First-principles data

When C12H8Br2N4Ni (Fdd2, orthorhombic) is calculated with r2SCAN+rVV10, the 300 K effective density of valence-band states NV is 1.1e+20 per cm³, the ΔE to next VB (same spin) is 0.00 eV and the absolute VBM↑–VBM↓ separation is 0.50 eV.
We ran r2SCAN + spin-orbit coupling on KTlAl2Br8 (R-3) and found that its SOC-induced valence-band spin splitting is 0.00 meV, its linear-in-k valence-band spin-splitting parameter is 0.00 eV Å, its magnitude of the conduction-band spin splitting is 0.00 meV and its spin-splitting strength α in the conduction band is 0.00 eV Å.
When LaCu11Ga (C2/m) is calculated with r²SCAN, the calculated electronic band gap is 0.00 eV.
We ran r²SCAN on TlPm(SO4)2 (C2/m, monoclinic) and found that its m*h (18° off [10−1]) is 2.1 m_e, its hole mass along the b-axis is 5.2 m_e and its m*h (15° off [101]) is 5.3 m_e.
When Zr3SnC2 (P63/mmc) is calculated with HSE, the calculated electronic band gap is 0.00 eV.
When Ba4Zn3Ge5 (P-6m2, hexagonal) is calculated with r²SCAN, the D_calc is 5.51 g cm⁻³.
We ran r2SCAN+U on ZnMnO(AsO4) (Pnma, orthorhombic) and found that its hole effective mass along the a axis is 1.3 m_e, its hole effective mass along c is 1.3 m_e and its hole mass along the b-axis is 1.5 m_e.
When Mn5Co (C2/m, monoclinic) is calculated with r²SCAN, the 11 component of the elastic stiffness tensor in Voigt notation is 171 GPa, the 12 component of the elastic stiffness tensor in Voigt notation is 77.8 GPa, the 13 component of the elastic stiffness tensor in Voigt notation is 39.9 GPa, the 22 component of the elastic stiffness tensor in Voigt notation is 146 GPa, the 23 component of the elastic stiffness tensor in Voigt notation is 70.7 GPa and the 33 component of the elastic stiffness tensor in Voigt notation is 168 GPa.
When CaMg3Cu (Cmmm, orthorhombic) is calculated with r²SCAN, the G is 22.6 GPa, the modulus of elasticity is 57.2 GPa, the Poisson's ratio (μ) is 0.26, the D_calc is 2.55 g cm⁻³, the bulk modulus B is 40.1 GPa and the elastic anisotropy index Aᵁ is 1.9.
We ran r²SCAN on CrRuP (P-62m) and found that its magnetic moment per atom is 0.35 Bohr magnetons per atom.
When SrPuV2O8 (I-4m2, tetragonal) is calculated with r²SCAN, the absolute local spin moment on Pu including SOC is 3.43 Bohr magnetons and the net μ_spin (SOC) is 3.84 μB per formula unit.
When C17H18O (P-1, triclinic) is calculated with HSE, the calculated electronic band gap is 4.56 eV.
When Y4Co3Ni (Pmm2, orthorhombic) is calculated with r²SCAN, the magnetic moment per atom is 0.00 Bohr magnetons per atom.
We ran r²SCAN on Nd3ReO7 (Cmcm, orthorhombic) and found that its TMF (4f moments excluded) is 296 K and its Curie-Weiss temperature ΘCW (4f moments not included) is -260 K.
We ran r²SCAN on Na2CaF4 (I41/amd) and found that its electron effective mass m* is 0.58 m_e.
We ran r2SCAN+rVV10 shifted to the HSE06 gap on C4H4CuN4O6 (Pmna) and found that its long-wavelength index of refraction is 1.73, its optical dielectric constant is 3.00, its refractive index at 589 nm is 1.77, its long-wavelength refractive-index anisotropy is 0.103, its optical birefringence at 589 nm is 0.110 and its Abbe value is 29.
We ran r2SCAN+U on LiCu2UCl8 (P-1, triclinic) and found that its absolute local spin moment on Cu including SOC is 0.36 Bohr magnetons, its absolute local spin moment on U including SOC is 1.74 Bohr magnetons and its net μ_spin (SOC) is 0.91 μB per formula unit.
We ran r2SCAN+U on GaVF4 (C2/c, monoclinic) and found that its average QTAIM atomic volume of Ga is 21.3 Å3, its average QTAIM atomic volume of V is 7.8 Å3 and its average QTAIM atomic volume of F is 13.4 Å3.
When Pd8As2P (C2/m, monoclinic) is calculated with r²SCAN, the heat of formation is -0.40 eV/atom.
When ordered ScGa0.5Al1.5 (Pmm2, orthorhombic) is calculated with r²SCAN, the electronic density of states at the Fermi level N(EF) is 0.36 per eV per atom.
When KNaNpCl6 (P-31c, trigonal) is calculated with r2SCAN+rVV10, the hole effective mass along c is 18 m_e.
We ran r2SCAN+rVV10 shifted to the HSE06 gap on C2H3O7PU (P21/c, monoclinic) and found that its energy at which direct absorption first reaches 1 per micrometre is 4.40 eV, its calculated blueshift of the absorption onset from the bandgap is 0.13 eV, its energy at which direct absorption first reaches 10 per micrometre is 4.99 eV, its linear absorption coefficient (direct transitions, 589 nm) is 0.00 per μm and its theoretical maximum power conversion efficiency of a 0.5 μm thick solar cell from direct absorption is 0.0 %.
We ran r²SCAN on CaPu2Se4 (I-42d, tetragonal) and found that its μ_0M_s is 0.67 T.
We ran r2SCAN+rVV10 on C28H28N2Ni2O14 (P-1, triclinic) and found that its Vzz(N) is -6.74 ×10²¹ V/m², its EFG asymmetry parameter η at the N site is 0.19, its N NQCC (absolute value) is 3.33 MHz, its maximum nitrogen nuclear quadrupole resonance (NQR) frequency is 2.66 MHz, its Vzz(Ni) is -1.58 ×10²¹ V/m² and its EFG asymmetry parameter η at the Ni site is 0.58.